Compound	Theory	Shortest Al-Co distance (adsorbate Al, surface Co) [Å]	Minimum Al(ads)-Al(surf) bond distance [Å]	Shortest C-Co distance (adsorbate C, surface Co) [Å]	Shortest C-Al distance (adsorbate C, surface Al) [Å]	r(Al–N) within the adsorbate [Å]	r(C–N) within the adsorbate [Å]
Al(N(CH3)2)Cp adsorbed on Al/Co-terminated CoAl(110)	rev-vdW-DF2	2.39	2.55	2.07	2.29	1.81	1.45